NiAu(101) in P4/nmm, slab thickness = 10.4 Å by DFT (r2SCAN) => DOS within ~0.2 eV of E_F 0.666 states/eV per atom, degree of spin polarisation around E_F -52.94 %, highest spin moment of any atom 0.980 μ_B
CoNi3Cu2 in P4mm by DFT (PBEsol) => B_0 208 GPa
SrPt2CuGa(100) in I-4m2, slab thickness = 8.3 Å by PBEsol+SOC => DOS within ~0.2 eV of E_F 0.506 states/eV per atom
CsLaSTe(11-20) in R3m, slab thickness = 8.9 Å by hybrid DFT (HSE06) => IP 4.54 eV